Computed values

Within harmonic transition-state theory on rev-vdW-DF2, the reaction SiHCl3* → SiHCl2* + Cl* on Si-terminated tetragonal MoSi2(112) precovered with 14.5 F per nm² (1.24 nm² cell) (remark: this method missed its lab check on clean surfaces' barriers; the layer has a lower arrangement that the search missed; the surface itself rearranges; the layer rearranges into a higher form than its reference, and a lower one may exist; may include a further rebuilding of the surface) is found to have a log10 of the unblocked reaction probability per gas-surface encounter at 300 °C (no blocking by the layer) of -28.9.